DFT results

[r2SCAN+rVV10] otherwise H-covered Si(001)-2×1, reaction SbCl3(g) → SbCl2* + Cl* (dissociative adsorption) at the two atoms of one dimer (bare Si and bare Si), 2.36 nm² cell: Sb-Si bond length of the newly formed bond in the product = 2.62 angstrom, Cl-Si bond length of the newly formed bond in the product = 2.09 angstrom